First-principles data

Crystal	Space group	Case	Functional	Metastable charge-state transition level (+/0) referenced to the VBM [eV]
CuAu-I ordered InGaAs2	P-4m2	S on As's site next to a vacancy of As, an ordered alloy	r2SCAN meta-GGA	0.31